Simulation summary

SrBa5S2Se4 (C2/m, No. 12); DFT-LDA (remark: doubtful: it includes the strain energy of another functional's geometry); excess enthalpy over a mechanical mixture of P-3m1 Ba3SSe2 and P-3m1 Sr3SSe2 7.052 meV atom⁻¹